DFT results

At the PBEsol ΔSCF on r2SCAN geometries level, the Zn_Cu defect in cuprite (Cu2O) (charge +1, atom: Cu with 2 O at 1.83 Å, 2.9 Å from the defect) (remark: such values missed their lab check, which had only other elements) shows a ΔBE(Cu 2p) vs. defect-free bulk of 0.71 eV. According to HSE06 ΔSCF on r2SCAN geometries, the Zn_Si–Cu_i pair in Si (charge -1, atom: Cu with 1 Zn at 2.30 Å and 9 Si at 2.51 to 2.89 Å, part of the defect) (remark: such values missed their lab check, which had only other elements; one k-point can split like atoms by about 0.3 eV) has a Cu 2p BE shift referenced to the Cu_i defect with charge +1 of -1.14 eV.